{"formula": "Mg5Zn4", "sg": "P63/mcm", "xc": "r2SCAN", "mean Bader basin volume (Mg) [Å³]": 7.0, "mean Bader basin volume (Zn) [Å³]": 32.4}
{"formula": "Rb5SbO5", "sg": "C2", "xc": "r2SCAN", "mean electron mass [m_e]": 0.44}